1. CoTcCl6 (C2/m): HSE06 calculated E_g 2.97 eV